DFT results

formula, system, functional, remark, ⁷¹Ga NMR quadrupolar coupling parameter C_Q [MHz]
amorphous InGaZnO4, "Ga atom (bonded to 5 O at 1.86 to 2.27 Å), quenched sample no. 7, free of defects", r2SCAN with semicore states, such values missed their lab check; a learned potential made the glass, 19.4